Calculated properties

We ran r2SCAN on substitutional antimony on the bismuth site in BaBi3 (Pm-3m) (1-in-24 replacement) (remark: doubtful) and found that its density of states within about 0.4 eV of the Fermi energy is 0.541 states/eV per atom.